Computed values

[PET-OMAD-S (machine-learned potential)] MgHgGe2P4 (space group I-4): formation energy per atom = -0.15 eV/atom
[DFT-HSE06] TlIrS2 (space group P63/mmc), on the lattice of CsIrS2: calculated band gap = 0.47 eV